{"formula": "rhombohedral NpH2Br", "sg": "R-3m, no. 166", "xc": "r2SCAN+rVV10", "maximum spin moment within an atomic sphere [Bohr magnetons]": 3.22}